- Ca8Zn7SnO16 (Cm), (1 0 0) facet: r2SCAN E_surf 0.73 J m⁻²